* Ni2Si in Pnma, dissolved W, rich limits set by the pure elements or spontaneous vacancies, ignoring other compounds: PBEsol on r²SCAN geometries (remark: the same calculation in r2SCAN missed its lab check) equilibrium activation energy Q for diffusion via Ni vacancies in the Ni-rich limit, measured from its lowest-energy site 3.38 eV, equilibrium activation energy Q for diffusion via Ni vacancies in the Si-rich limit, measured from its lowest-energy site 1.96 eV